Formula  Space group  Case  Method  Remark  Result
vitreous SnO$_2$  -  one triplet O2 molecule, at one cell's bottleneck, in a ring of 6 Sn and 6 O atoms, centred 1.28 Å from the nearest atom of the undisturbed glass, closest contact O to O 2.15 Å  r2SCAN+rVV10  not checked against measurements; a learned potential made the glass; bonds of the glass change; the search can miss sites where the gas takes an electron or reacts; a lower path may be missing; the top is approximate, as no saddle converged  percolation barrier for permeation through the glass, measured from the free gas 4.11 eV; percolation barrier for diffusion through the glass, measured from the deepest site 2.45 eV; ΔZPE (permeation barrier) 0.07 eV
clean Al(111) surface  -  F atom (in F4Mo; bonded to Mo, and to Al of the surface; one of 3 alike) of reacted MoF6 (split into F4Mo (on Al) and 2 × F (on Al)), adsorbed at an areal density of 0.91/nm²  PBEsol ΔSCF on r2SCAN+rVV10 geometries  its lab check passed, but had no case like this; other products may be lower  binding energy of the F 1s photoemission line (zero at the Fermi level, calibrated using one measured line) 685.17 eV
(0001) face of hexagonal-phase La$_2$O$_3$ after hydroxylation, with OH at an areal density of 10.0 nm⁻²  -  surface O atom (bonded to H and 2 La, and to Hf of the adsorbate; 0.2 Å above the adsorbate-free surface's top heavy atom) beside the adsorbed product of the step O-Hf(NEtMe)3* + H2O → O-Hf(NEtMe)2(OH)* + HNEtMe (earlier: Hf(NEtMe)4 binds at O-H and loses NEtMe as HNEtMe), adsorbed at an areal density of 0.83/nm²  PBEsol ΔSCF on r2SCAN+rVV10 geometries  its lab check passed, but had no case like this; one of several forms of this termination; the surface is metastable, as it has a lower form; the product may have lower forms; a little less sure, as it converged slowly  O 1s BE (vs. E$_{vac}$ of the adsorbate-free surface, one-point calibration to experiment) 535.06 eV
near-interfacial oxygen vacancy in the Al$_2$O$_3$/GaN(0001) system  -  interface 1, GaN (0001) (Ga face)/amorphous Al$_2$O$_3$, d = 4.8 Å into the Al$_2$O$_3$  HISS  one site in one model; a metastable level in HSE06; a lower state of another sort isn't counted; a lower structure may be missing; the same calculation in HSE06 missed its lab check  E(+2/+1) − E$_V$, with E$_V$ of GaN 3.15 eV
diamond (carbon)  -  nearest-neighbor B$_{C}$–Ge$_{C}$ pair, charge 0, spin 1/2, about C3v symmetry, nucleus: C with 4 C at 1.53 to 1.54 Å, 3.69 Å from the atom with the most spin, mean of 3 alike  r2SCAN on HSE06 geometries  -  Voronoi spin population of the atom 0.013 electrons
elementary step HCOOH* ⟶ CHOH* + O* on a Ru(0001) surface precovered with hexafluoroacetylacetonate at 1.3 nm⁻²  -  1.59 nm² cell, hfac: hexafluoroacetylacetonate  rev-vdW-DF2  this method missed its lab check on clean surfaces' barriers; an adsorbed state may be short-lived  transition-state energy relative to the adsorbed reactant 0.93 eV
BaZrO$_3$ (perovskite, 8 f.u.) with 1 N-for-O and 1 F-for-O substitutions  -  lowest-energy ordering among those sampled, stress-free, SG Pmm2, pseudocubic lattice parameters a ≤ b ≤ c, single domain at 0 K under clamped (fixed-strain) conditions  DFT (PBEsol)  the same calculation in r2SCAN+rVV10 missed its lab check; its symmetry isn't settled  Tr(ε$_{static}$)/3 51.7; total (electronic + ionic) dielectric constant along a 50.5; static dielectric constant along b 47.6; c-axis static κ 56.9
F-covered AlN(0001) (3 F per 4 topmost Al)  -  surface F atom (bonded to Al, and to B of the adsorbate; level with the adsorbate-free surface's top heavy atom) beside intact adsorbed BCl3, adsorbed at an areal density of 1.00/nm²  PBEsol ΔSCF on r2SCAN+rVV10 geometries  its lab check passed, but had no case like this; the slab has an unscreened polarization field; the slab's own field lowers the top's lines by roughly 0.55 eV against the substrate's; a bond of the surface opens  F 1s BE (vs. E$_{vac}$ of the adsorbate-free surface, one-point calibration to experiment) 694.06 eV
monoclinic HfO2  P21/c  Te on O's site, charge +1, spin 1/2, on the O site with 3 Hf at a mean 2.08 Å, about C1 symmetry, nucleus: Hf with 6 O at 2.02 to 2.26 Å and 1 Te at 2.93 Å, 2.93 Å from the atom with the most spin  r2SCAN on HSE06 geometries  this charge is never the stable one; the isotropic part lacks core polarization  isotropic hyperfine coupling constant of ¹⁷⁷Hf 11.9 MHz; axial part (A∥ − A$_{iso}$)/2 of the ¹⁷⁷Hf hyperfine tensor 1.68 MHz
monoclinic gallium(III) oxide  -  nearest-neighbor In$_{Ga}$–O$_{i}$ pair, charge -1, spin 1/2, on the Ga site with 6 O at a mean 2.00 Å, about C1 symmetry, nucleus: O with 2 Ga at 1.85 to 1.86 Å and 1 In at 2.11 Å, 2.16 Å from the atom with the most spin  hybrid DFT (HSE06)  this charge is never the stable one  isotropic ¹⁷O HFCC -41.4 MHz; axial component of the ¹⁷O hyperfine tensor, (A∥ − A$_{iso}$)/2 -34.7 MHz; ¹⁷O quadrupole coupling constant -2.31 MHz; η$_Q$ 0.41; Voronoi spin population of the atom 0.189 electrons; s-projected spin magnetization within the atom's PAW sphere 0.006 electrons
reaction Al(CH$_3$)Cl* → AlCl* + CH$_3$* on Al/Cu-terminated η2-CuAl(001) (axes b < c < a)  -  -  rev-vdW-DF2  this method missed its lab check  transition-state energy relative to the adsorbed reactant 0.69 eV
the aqueous cleavage of the Si-H bond of Si(SiH3)F2-H (a cluster model of silicon) by water (helped by H3PO4)  -  3 further explicit waters, etchant at 1 mol/L, associative path  PBE0-D3(BJ)/SMD//B3LYP-D4  this method missed its lab check; the change with temperature is unreliable  decadic logarithm of the Eyring–Polanyi rate per bond in s⁻¹ at 80 °C with etchant at 1 mol dm⁻³ 2.8; decadic logarithm of the Eyring–Polanyi rate per bond in s⁻¹ at 160 °C with etchant at 1 mol dm⁻³ 2.9
isolated Mg atom on 2×1-reconstructed Si(100) with each dimer atom capped by one Cl  -  -  rev-vdW-DF2  the same calculation in r2SCAN+rVV10 missed its lab check on metal adatoms; the adatom is metastable, as it's lower once it enters or rearranges the surface  adsorption energy referenced to the isolated gas-phase atom (negative if bound) -0.946 eV
outward diffusion of F at the Mo(100) surface  -  1.3 F atoms/nm², from its most stable site up to 2.15 Å deep to that on the surface  r2SCAN+rVV10 on rescaled rev-vdW-DF2 geometries  not checked against measurements  overall classical barrier height (ZPE excluded) 0.28 eV
the gas-phase dissociative ionization e⁻ + As(NH2)(NHtBu)2 → As(NHtBu)2⁺ + NH2 + 2 e⁻  -  -  B2GP-PLYP-D3(BJ)//ωB97X-D3(BJ)  not checked against measurements  minimum energy thermochemically required for the reaction at 0 K 8.36 eV
low-cristobalite SiO$_2$(101) carrying 4.9 single (Q³) SiOH groups per 100 Å²  -  reaction O-GaMe2* + AcOH → O-GaMe(OAc)* + CH4 (co-reactant's ligand exchange; following O-H* + GaMe3 → O-GaMe2* + CH4; the grafted Ga is bonded to one O and one OH of the surface), A$_{cell}$ = 1.63 nm²  RPBE//r2SCAN+rVV10  not checked against measurements  overall reaction energy ΔE (isolated reactants → isolated products) -1.13 eV; reaction energy from separated reactants to separated products at the most favorable site found -1.27 eV; reaction energy from isolated reactants to adsorbed products (before desorption) -0.65 eV
amorphous In-Ga-Zn oxide (In:Ga:Zn = 1:3:2)  -  Ga atom (with a share of the trapped electrons; neighbours O at 1.84, 1.89 and 1.91 Å; nearest metal In at 2.70 Å; 1.37 Å from the defect) at an O vacancy with one H 3.8 Å away (charge -1; as H on metal; the missing O was bonded to 3 Ga; the metals nearest to the vacant site are Ga at 1.4 Å, In at 2.1 Å, Zn at 2.4 Å, Ga at 3.3 Å and Ga at 3.4 Å)  HSE06 on r2SCAN geometries  such values missed their lab check; a learned potential made the glass; metals trap two of the electrons, and in HSE06 such forms are almost never as stable as charge +1  ⁷¹Ga quadrupole coupling C_Q (eQV_zz/h) 15.0 MHz; asymmetry parameter η of the electric field gradient tensor 0.80
gaseous SiMe(NH2)3  -  name: triamino(methyl)silane  binary-encounter-Bethe (BEB) theory on G0W0 levels//ωB97X-D3(BJ)  not checked against measurements  position of the maximum in the electron ionisation cross-section 74 eV
GaN (gallium nitride)  -  nearest-neighbor Al$_{Ga}$–F$_{i}$ pair, charge 0, spin 1/2, about Cs symmetry, nucleus: Al with 1 F at 1.72 Å and 3 N at 1.87 to 1.88 Å, part of the defect, 3.11 Å from the atom with the most spin  PBEsol on HSE06 geometries  this charge is never the stable one  ²⁷Al quadrupolar coupling constant 17.3 MHz; Voronoi spin population of the atom 0.000 electrons
amorphous indium gallium zinc oxide with an atomic ratio of In:Ga:Zn = 1:2:1  -  Ga atom (bonded to 4 O; 3.22 Å from the defect) at an O vacancy holding one H (charge -1; as H on metal; the missing O was bonded to 1 In and 2 Ga; nearest metals Ga at 1.9 Å, Ga at 1.9 Å, Zn at 3.0 Å, Ga at 3.1 Å and Ga at 3.2 Å)  DFT (r2SCAN)  such values missed their lab check; a learned potential made the glass; it may ionize in a larger cell; metals trap two of the electrons, and in HSE06 such forms are almost never as stable as charge +1; includes a lasting rearrangement of the glass  ⁷¹Ga quadrupole coupling C_Q (eQV_zz/h) 16.2 MHz; asymmetry parameter η of the electric field gradient tensor 0.87
Ir substituting for one Ti atom at a depth of 4.5 Å in Ti(0001)  -  -  BEEF-vdW on rescaled rev-vdW-DF2 geometries  the same calculation in rev-vdW-DF2 missed its lab check on pure metals; magnetic, but relaxed without spin  substitution energy of Ir for Ti relative to bulk Ir and bulk Ti -1.36 eV
SiH$_3$CH$_3$* → CH$_3$* + SiH$_3$* step on Si-terminated tetragonal-phase WSi$_2$(112) at an F pre-coverage of 16.9 nm⁻²  -  slab cell with a surface area of 1.24 nm²  harmonic transition-state theory on rev-vdW-DF2  this method missed its lab check on clean surfaces' barriers; the surface itself rearranges; the layer rearranges into a lower form than its reference; the layer has a lower arrangement that the search missed; the barrier may be too high, as the path starts above the reactants' lowest state; counts from the reactant's rearranged layer; the top may be too high, as its layer is in a higher form than the reactant's; may include a further rebuilding of the surface; only an estimate, as no saddle converged  base-10 logarithm of the forward reaction rate constant in s⁻¹ at 200 °C -50.7; base-10 logarithm of the forward reaction rate constant in s⁻¹ at 300 °C -40.0; base-10 logarithm of the forward reaction rate constant in s⁻¹ at 400 °C -32.4
β-Si$_3$N$_4$(0001) at 6.0 Si-H/nm² plus 6.0 NH/nm²  -  etch step (*N)2(*NH)SiH + H2O(g) → (*N)2SiH(OH)···*NH2 (H2O adding across the Si-N back bond (to *NH)), A$_{cell}$ = 1.50 nm²  r2SCAN+rVV10  -  position of the slab's highest filled level prior to reaction, with the vacuum level set to zero -5.15 eV; E$_{LUMO}$ − E$_{vac}$ of the slab before reaction -0.64 eV; Δμ$_⊥$ per cell (initial surface → TS, outward positive) -0.16 e Å
TiC/Ga$_{0.67}$Sc$_{0.33}$N/TiC stack in short circuit ((0001)-oriented wurtzite film, C-terminated (111) electrodes)  -  8 cation layers thick, ordered alloy with zigzag minority-cation chains, rock-salt TiC strained to match the film, single domain  r2SCAN+rVV10  not checked against measurements  lower principal misfit strain in the electrode fitted to the film (+ tensile, − compressive) -6.3 %; maximum principal strain of the electrode matched to the film (tensile positive) -6.3 %
Nb  Im-3m  H-N pair (interstitial H and interstitial N), 108-site supercell, 3.74 Å apart, sharing 1 host neighbour, H beside 4 Nb, N beside 6 Nb  DFT (r2SCAN)  -  change in relaxation volume upon pair formation -0.1 Å3; largest displacement among the host lattice atoms 0.40 Å; H Bader charge -0.68 e; shortest H-Nb interatomic distance 1.91 Å; N Bader charge -1.71 e; shortest N-Nb interatomic distance 2.04 Å
Na-doped CdTe (F-43m, 9.0×10²⁰ cm⁻³, 6.25% of Cd sites substituted)  -  ordered neutral dopants, r2SCAN+rVV10 lattice parameters of the pristine host, spin-orbit coupling neglected  DFT (r2SCAN)  not checked against measurements  Fermi level depth below the valence band maximum (undoped host, rigid-band approximation, same hole concentration) 0.198 eV; rigid-band density of states at the Fermi level of the undoped host at the same hole concentration 7.1e+21 per eV per cm³
4H-SiC(11$\bar{2}$0) (rest of the surface covered with H)  -  reaction AlCl3(g) → AlCl2* + Cl* (dissociative adsorption; AlCl2 goes to the C atom and Cl to the Si atom) at two bonded surface atoms (bare Si and bare C), A$_{cell}$ = 1.07 nm²  r2SCAN+rVV10  its k-points omit Γ, so the gap may be too wide; the saddle covers only a later part of the step  calculated thin-slab band gap with surface states for the activated complex 3.82 eV
second TS in the cleavage of the Ge-N linkage of the GeF$_3$-NH$_2$ cluster by HF in water, modelling the surface oxide on an Ge nitride  -  3 further explicit waters, etchant at 1 mol/L, associative path; at this point: 2 H transfers  B3LYP-D4/C-PCM  -  Ge–N_LG distance (LG: leaving group) 1.840 Å; imag. freq. (abs. value) 539 cm-1
low-density a-InGaZnO$_4$ (ρ = 5.53 g/cm³)  -  O atom (neighbours Ga at 1.90 Å (which has 4 O), Ga at 1.95 Å (4 O), Zn at 2.09 Å (4 O), In at 2.31 Å (4 O); 2.86 Å from the defect) at an O vacancy (charge +2; the missing O was bonded to 1 In and 2 Ga; nearest metals In at 2.1 Å, Ga at 2.6 Å, Ga at 2.6 Å, In at 3.3 Å and Zn at 3.4 Å), smeared by 1 eV, energy axis anchored to the peak position measured for ZnO  r2SCAN with half a core hole  not checked against measurements; a learned potential made the glass  X-ray absorption cross-section σ at O K-edge peak 1 of 3 1.45 Mb; O K-edge absorption cross section at the 2nd of 3 peaks 1.13 Mb; maximum cross-section of the 3rd of 3 peaks in the O K-edge absorption spectrum 0.68 Mb
HfZrO$_4$ (HZO)  Pc, monoclinic  nearest-neighbor La$_{Zr}$–W$_{Hf}$ pair, ferroelectric orthorhombic phase with alternating (001) planes of Hf and Zr, q = -2, S = 3/2, near-C1 symmetry  r2SCAN on HSE06 geometries  -  integrated spin density summed over all Hf sites 0.06 electrons; integrated spin density summed over all La sites 0.01 electrons; integrated spin density summed over all O sites 0.69 electrons; integrated spin density summed over all W sites 2.08 electrons; integrated spin density summed over all Zr sites 0.16 electrons
gaseous Ru(NMe2)2  -  name: bis(dimethylamido)ruthenium  binary-encounter-Bethe (BEB) theory on G0W0 levels//ωB97X-D3(BJ)  not checked against measurements  total ionization cross section at an incident electron energy of 50 eV 25.0 Å²; total ionization cross section at an incident electron energy of 70 eV 26.1 Å²; total ionization cross section at an incident electron energy of 100 eV 25.2 Å²; total ionization cross section at an incident electron energy of 200 eV 19.9 Å²; total ionization cross section at an incident electron energy of 500 eV 11.7 Å²; total ionization cross section at an incident electron energy of 1000 eV 7.06 Å²
non-crystalline In-Zn oxide of metal composition In:Zn = 1:3  -  O atom (neighbours Zn at 1.97 Å (which has 4 O), Zn at 2.01 Å (4 O), In at 2.10 Å (5 O), In at 2.34 Å (6 O)), sample 5, generated by quenching, no defect introduced  HSE06 ΔSCF on r2SCAN geometries  not checked against measurements; a learned potential made the glass  ΔE$_B$(O 1s) with respect to the pristine-film O average -0.09 eV